First-principles data

When Sr2GaSi3 (Fmmm) is calculated with DFT-r2SCAN, the electrons per atom (filled shells, Ga 4s) is 1.1, the band centre from the Fermi level (filled shells, Ga 4s) is -7.89 eV, the electrons per atom (filled shells, Ga 4p) is 2.7, the band centre from the Fermi level (filled shells, Ga 4p) is -3.43 eV, the electrons per atom (filled shells, Si 3p) is 3.3 and the band centre from the Fermi level (filled shells, Si 3p) is -3.76 eV. We ran r2SCAN+rVV10 on C26H40FeN2O2 (P-1, triclinic) and found that its electrons per atom (filled shells, N 2p) is 3.0, its band centre from the valence band top (filled shells, N 2p) is -5.05 eV, its electrons per atom (filled shells, H 1s) is 0.7, its band centre from the valence band top (filled shells, H 1s) is -6.04 eV, its electrons per atom (filled shells, Fe 3d) is 6.7 and its band centre from the valence band top (filled shells, Fe 3d) is -0.61 eV. We ran DFT-r2SCAN on Li4SrYb2P4 (Immm, orthorhombic) and found that its electrons per atom (filled shells, Yb 5d) is 1.9, its electrons per atom (filled shells, Yb 4f) is 13.7, its band centre from the Fermi level (filled shells, Yb 4f) is -0.42 eV, its electrons per atom (filled shells, P 3p) is 4.3 and its band centre from the Fermi level (filled shells, P 3p) is -2.93 eV. When Sc4AuC2S (P-6m2, hexagonal) is calculated with DFT-r2SCAN, the electrons per atom (filled shells, S 3p) is 4.8 and the band centre from the Fermi level (filled shells, S 3p) is -4.19 eV. When LaY3Ni2 (C2/m, monoclinic) is calculated with DFT-r2SCAN, the electrons per atom (filled shells, La 5d) is 2.5, the band centre from the Fermi level (filled shells, La 5d) is -1.62 eV, the electrons per atom (filled shells, La 4f) is 0.2, the band centre from the Fermi level (filled shells, La 4f) is -1.43 eV, the electrons per atom (filled shells, Y 4d) is 2.0 and the band centre from the Fermi level (filled shells, Y 4d) is -1.36 eV. When PdP3O9 (Cc, monoclinic) is calculated with DFT-r2SCAN, the electrons per atom (filled shells, Pd 4d) is 8.0, the band centre from the valence band top (filled shells, Pd 4d) is -3.13 eV, the electrons per atom (filled shells, P 3p) is 1.0, the band centre from the valence band top (filled shells, P 3p) is -6.75 eV, the electrons per atom (filled shells, O 2p) is 4.8 and the band centre from the valence band top (filled shells, O 2p) is -4.25 eV. When ScZr2Ga (P4/mmm, tetragonal) is calculated with DFT-r2SCAN, the electrons per atom (filled shells, Ga 4p) is 2.6 and the band centre from the Fermi level (filled shells, Ga 4p) is -2.25 eV. We ran DFT-r2SCAN on Sc2Zn3In3 (Pmmm) and found that its electrons per atom (filled shells, Sc 3d) is 2.2, its band centre from the Fermi level (filled shells, Sc 3d) is -1.48 eV, its electrons per atom (filled shells, Zn 3d) is 10, its band centre from the Fermi level (filled shells, Zn 3d) is -7.29 eV, its electrons per atom (filled shells, In 5s) is 1.3 and its band centre from the Fermi level (filled shells, In 5s) is -5.79 eV. We ran DFT-r2SCAN on KSrScSi2O7 (P21/c, monoclinic) and found that its electrons per atom (filled shells, O 2p) is 5.2 and its band centre from the valence band top (filled shells, O 2p) is -2.10 eV. When YSnOSe2 (P4/nmm, tetragonal) is calculated with r2SCAN+rVV10, the electrons per atom (filled shells, Y 4d) is 1.3, the band centre from the Fermi level (filled shells, Y 4d) is -3.55 eV, the electrons per atom (filled shells, Sn 5s) is 1.5, the band centre from the Fermi level (filled shells, Sn 5s) is -6.95 eV, the electrons per atom (filled shells, Sn 5p) is 1.6 and the band centre from the Fermi level (filled shells, Sn 5p) is -3.49 eV. When LaIr2SnSb (P4/nmm, tetragonal) is calculated with DFT-r2SCAN, the electrons per atom (filled shells, Sb 5p) is 3.3 and the band centre from the Fermi level (filled shells, Sb 5p) is -4.54 eV. When CsBiMn2I8 (R-3, rhombohedral) is calculated with r2SCAN+U+rVV10, the electrons per atom (filled shells, Cs 5p) is 6.0, the band centre from the valence band top (filled shells, Cs 5p) is -7.67 eV, the electrons per atom (filled shells, Bi 6s) is 2.0, the band centre from the valence band top (filled shells, Bi 6s) is -10.70 eV, the electrons per atom (filled shells, Bi 6p) is 2.3 and the electrons per atom (filled shells, Mn 3d) is 5.3. When Cu2MnGeTe2S2 (C2, monoclinic) is calculated with DFT-r2SCAN, the electrons per atom (filled shells, Cu 3d) is 9.8, the band centre from the valence band top (filled shells, Cu 3d) is -2.09 eV, the electrons per atom (filled shells, Mn 3d) is 5.3, the band centre from the valence band top (filled shells, Mn 3d) is -3.42 eV, the electrons per atom (filled shells, Ge 4s) is 1.4 and the band centre from the valence band top (filled shells, Ge 4s) is -9.94 eV. We ran r2SCAN+rVV10 on LuSbI6 (C2, monoclinic) and found that its electrons per atom (filled shells, I 5p) is 5.2 and its band centre from the valence band top (filled shells, I 5p) is -1.74 eV. When NH4AgMoSe4 (P1, triclinic) is calculated with r2SCAN+rVV10, the electrons per atom (filled shells, Ag 4d) is 9.7, the band centre from the valence band top (filled shells, Ag 4d) is -4.16 eV, the electrons per atom (filled shells, Mo 4d) is 4.7, the band centre from the valence band top (filled shells, Mo 4d) is -3.09 eV, the electrons per atom (filled shells, N 2p) is 4.2 and the band centre from the valence band top (filled shells, N 2p) is -9.69 eV. We ran DFT-r2SCAN on NaCdZr2F11 (C2/m, monoclinic) and found that its electrons per atom (filled shells, Cd 4d) is 9.9, its band centre from the valence band top (filled shells, Cd 4d) is -4.11 eV, its electrons per atom (filled shells, Zr 4d) is 1.5, its band centre from the valence band top (filled shells, Zr 4d) is -2.77 eV, its electrons per atom (filled shells, F 2p) is 5.6 and its band centre from the valence band top (filled shells, F 2p) is -1.65 eV. We ran DFT-r2SCAN on Sr2Au4InSn3 (P-4m2, tetragonal) and found that its electrons per atom (filled shells, Sn 5s) is 1.6, its band centre from the Fermi level (filled shells, Sn 5s) is -7.51 eV, its electrons per atom (filled shells, Sn 5p) is 3.2 and its band centre from the Fermi level (filled shells, Sn 5p) is -2.98 eV. We ran r2SCAN+rVV10 on In2(C2O4)3·6H2O (P21/c, monoclinic) and found that its electrons per atom (filled shells, C 2p) is 1.8, its band centre from the valence band top (filled shells, C 2p) is -6.04 eV, its electrons per atom (filled shells, O 2p) is 4.8 and its band centre from the valence band top (filled shells, O 2p) is -3.25 eV. When Sr6CrN5 (P63/mcm, hexagonal) is calculated with DFT-r2SCAN, the electrons per atom (filled shells, Cr 3d) is 4.6, the band centre from the valence band top (filled shells, Cr 3d) is -2.83 eV, the electrons per atom (filled shells, N 2p) is 4.6 and the band centre from the valence band top (filled shells, N 2p) is -2.56 eV. When SrLa2Pd (Cmcm) is calculated with DFT-r2SCAN, the electrons per atom (filled shells, La 5d) is 2.3, the band centre from the Fermi level (filled shells, La 5d) is -1.20 eV, the electrons per atom (filled shells, La 4f) is 0.1, the band centre from the Fermi level (filled shells, La 4f) is -1.63 eV, the electrons per atom (filled shells, Pd 4d) is 9.3 and the band centre from the Fermi level (filled shells, Pd 4d) is -3.33 eV. When Sc5InAl2 (I4/mcm) is calculated with DFT-r2SCAN, the electrons per atom (filled shells, Sc 3d) is 1.7, the band centre from the Fermi level (filled shells, Sc 3d) is -1.19 eV, the electrons per atom (filled shells, In 5s) is 1.3, the band centre from the Fermi level (filled shells, In 5s) is -5.75 eV, the electrons per atom (filled shells, In 5p) is 3.0 and the band centre from the Fermi level (filled shells, In 5p) is -1.69 eV. When Y15HfO24 (C2, monoclinic) is calculated with DFT-r2SCAN, the electrons per atom (filled shells, Y 4d) is 1.2, the band centre from the Fermi level (filled shells, Y 4d) is -6.42 eV, the electrons per atom (filled shells, Hf 5d) is 1.7, the band centre from the Fermi level (filled shells, Hf 5d) is -7.18 eV, the electrons per atom (filled shells, O 2p) is 4.9 and the band centre from the Fermi level (filled shells, O 2p) is -5.95 eV. When C8H5NO6 (C2/c, monoclinic) is calculated with r2SCAN+rVV10, the electrons per atom (filled shells, C 2p) is 2.5, the band centre from the valence band top (filled shells, C 2p) is -4.42 eV, the electrons per atom (filled shells, H 1s) is 0.6, the band centre from the valence band top (filled shells, H 1s) is -5.66 eV, the electrons per atom (filled shells, O 2p) is 4.5 and the band centre from the valence band top (filled shells, O 2p) is -3.34 eV. When Sc6HfS8 (Fm-3m) is calculated with DFT-r2SCAN, the electrons per atom (filled shells, Sc 3d) is 1.9, the electrons per atom (filled shells, Hf 5d) is 3.0, the electrons per atom (filled shells, S 3p) is 4.7 and the band centre from the Fermi level (filled shells, S 3p) is -5.32 eV.